Calculated properties

Calculations on KNaGa2Br8 (R-3) with r2SCAN+rVV10 shifted to the HSE06 gap yield a refractive index in the long-wavelength limit of 1.80, an electronic contribution to the dielectric constant of 3.25, a refractive index at 589 nm of 1.84, a birefringence in the long-wavelength limit of 0.017, a refractive-index anisotropy at 589 nm of 0.019 and an Abbe number Vd of 30.

Calculations on TiNb2Mo6 (P-1) with r²SCAN yield a magnitude of the Nb quadrupole coupling constant of 15.9 MHz and a Nb NQR frequency ν_NQR (highest line) of 2.60 MHz.

Calculations on KAgOsBr6 (P312) with r2SCAN+rVV10 shifted to the HSE06 gap yield a calculated absorption onset relative to the band gap of 0.11 eV, a direct absorption edge (α = 10 μm⁻¹) of 1.35 eV, a coefficient of direct absorption for 589 nm light of 18 per μm and an ideal PCE at 0.5 μm absorber thickness (direct transitions only) of 28.7 %.

With r2SCAN+rVV10, we obtain for PdPtBi4 (P21/c) a formation energy from the elements of -0.23 eV/atom.

With r2SCAN+rVV10, we obtain for Rb2UO2Se2 (C2/m) a conduction-band effective mass along b of 3.3 m₀.

With r²SCAN, we obtain for Sc3Mg4Al (Immm) a R(450 nm) of 59 %, a R(550 nm) of 67 %, a R(633 nm) of 68 % and a R(650 nm) of 68 %.

With r²SCAN, we obtain for BaNiPdGe2 (I-4m2) a DOS(EF) of 0.55 per eV per atom.

Calculations on Fe4Pt (I4/m) with r²SCAN yield a mean Bader basin volume V_Bader of Fe of 11.2 Å3 and a mean Bader basin volume V_Bader of Pt of 18.4 Å3.

Calculations on Li4AlIrO6 (C2) with r²SCAN yield a mean Bader basin volume V_Bader of Li of 2.9 Å3, a mean Bader basin volume V_Bader of Al of 3.1 Å3, a mean Bader basin volume V_Bader of Ir of 11.2 Å3 and a mean Bader basin volume V_Bader of O of 12.9 Å3.

With r2SCAN+rVV10, we obtain for ScI2 (P63mc) a DOS(EF) of 0.77 per eV per atom.

Calculations on Sr2Pd6SnB (R-3m) with r²SCAN yield a volume-specific absorption cross-section σ_abs/V of a small sphere in H₂O (400–700 nm) of 25 μm²/μm³ and a volume-specific absorption cross-section σ_abs/V of a small sphere in H₂O (700–1350 nm) of 8.6 μm²/μm³.

Calculations on Ni5CuSi3 (P63/mcm) with r²SCAN yield a DOS(EF) of 0.39 per eV per atom.